Simulation summary

HSE06 predicts that the N-for-C substitution in the near-interface region of SiO2 on polar-oriented 4H-SiC (3.9 Å into the 4H-SiC from interface 1, the Si face, (0001), of 4H-SiC against SiO2, at a site bonded to 4 Si) (remark: one site in one model) has a spin-only total magnetic moment of the supercell, charge state +1 of 0.00 μ_B, a nearest-neighbor distance of the N atom, to Si, charge state +1 of 1.912 Å and an IAO partial charge on N (charge state +1) of -0.91 e.